Simulation summary

DFT (PBEsol) run on SnMgO2, two-dimensional crystal finished: E_vac − E_VBM = 5.19 eV
DFT (PBE) run on MgSiAs2 in R-3m, No. 166, +3% biaxial strain in the (0001) plane, other dimensions held (remark: without LO-TO splitting) finished: top zone-centre optical mode = 260 cm⁻¹
PBE+U run on Li3Ni4SbO8 in C2/m, No. 12 finished: formation energy = -1.72 eV per atom
MACE-MPA-0 (machine-learned potential) run on FeCoNi in Imm2, No. 44, +1% biaxial strain in the (001) plane finished: V/N = 11.4 Å^3/atom
r2SCAN meta-GGA run on ScInBi2O6 in R3, No. 146, +4.5% shear strain between [0001] and [11-20] (remark: doubtful) finished: mh* (harmonic average over directions) = 3.106 m_0
DFT (PBE) run on ordered NbAs0.25P0.75 in C2, No. 5, -3% biaxial strain in the (001) plane (remark: doubtful) finished: electronic DOS in a window of about ±0.2 eV centered on the Fermi energy = 0.103 states/eV per atom
PET-MAD-S 1.6+D3(BJ) (machine-learned potential) run on In2GaAl3N6 in Cm, No. 8 finished: Hill shear modulus = 96.29 GPa, modulus of elasticity (Hill average) = 246.3 GPa
rigid-ion Morse (force field) run on Sn2GeSiO8 in P3m1 (remark: without LO-TO splitting) finished: top zone-centre optical mode = 1067 cm⁻¹
rev-vdW-DF2 run on GePb3C6 in R3m finished: V/N = 14.7 Å^3/atom
HSE06 hybrid DFT run on NaAuBr3 in C2/m, +1.12% shear strain between [001] and [010] finished: computed minimum direct band gap = 0.846 eV
WC run on Re3Fe3Pt2 in Amm2, No. 38 finished: net spin moment = 0.47 μ_B/atom
r2SCAN meta-GGA run on Cs2Mn2Sb2O7 in Imm2, No. 44 finished: maximum atom-resolved spin moment = 3.730 Bohr magnetons